Computed values

Formula	Space group	Functional	Computed direct band gap [eV]
lithium beryllium phosphate	I-4	HSE06	9.08